compound & theory & remark & result \\
\hline
hexagonal Re(0001)/tetragonal SrO$_2$(001) & r2SCAN+rVV10 & this method failed a lab check: work of separation & interfacial work of separation 5.02 J/m^2 \\
P21/m HfSe3(001) on Cmcm BaPdS2(110) & r2SCAN+rVV10 with HSE06 band edges & - & ΔE$_v$ (HfSe$_3$ relative to BaPdS$_2$) -0.293 eV; ΔE$_c$ (HfSe$_3$ relative to BaPdS$_2$) -0.669 eV \\